crystal & symmetry & case & theory & remark & result \\
\hline
Hf1 Mo1 Pd1 Ti1 & P4mm, no. 99 & +2.4% (001) biaxial strain & SCAN & - & electronic density of states near the Fermi level (within about 0.2 eV) 0.689 states/eV per atom; mean carrier speed at the Fermi energy 3.806 10⁵ m/s; strain-induced change in total energy 17.49 meV atom⁻¹; mean in-plane stress σ∥ (positive = tensile) 7.078 GPa \\
Au3 Ce1 Li2 & P4/mmm, no. 123 & - & DFT-PBEsol & without LO-TO splitting & highest phonon wavenumber at q = 0 (without LO–TO splitting) 396 cm^-1 \\